Formula & Space group & Method & Remark & Bulk over shear modulus & Longitudinal sound speed [km/s] & Transverse sound speed [km/s] & Mean sound speed [km/s] & Debye temperature [K] & Minimum lattice thermal conductivity [W/(m K)] \\
\hline
calcium hafnium molybdenum nitride Ca3Hf3MoN8 & R-3m & r2SCAN & - & 1.35 & 6.86 & 4.18 & 4.62 & 581 & 1.5 \\
europium(II) iodide (EuI2) & Pnma & r²SCAN+rVV10 & - & 1.96 & 2.49 & 1.37 & 1.53 & 132 & 0.25 \\
Ba2CaYSe4 & P2/m & r²SCAN+rVV10 & metallic, and in good metals electrons carry most of the heat & 1.68 & 4.36 & 2.51 & 2.79 & 269 & 0.55 \\
zirconium tantalum boride ZrTaB4 & P6/mmm & r2SCAN & metallic, and in good metals electrons carry most of the heat & 1.21 & 8.04 & 5.04 & 5.55 & 776 & 2.2 \\
Zr3Pt3ZnIn2 & Amm2 & r2SCAN & metallic, and in good metals electrons carry most of the heat & 2.31 & 4.57 & 2.39 & 2.68 & 300 & 0.74 \\
samarium ruthenium germanide SmRuGe & Pnma & r2SCAN & metallic, and in good metals electrons carry most of the heat & 2.43 & 4.54 & 2.34 & 2.62 & 291 & 0.71 \\
Pt2Te3S & C2/m & r²SCAN+rVV10 & metallic, and in good metals electrons carry most of the heat & 1.66 & 2.47 & 1.43 & 1.59 & 159 & 0.34 \\
NbMn2 intermetallic & Fd-3m & r2SCAN & metallic, and in good metals electrons carry most of the heat & 1.34 & 5.19 & 3.18 & 3.51 & 427 & 1.1 \\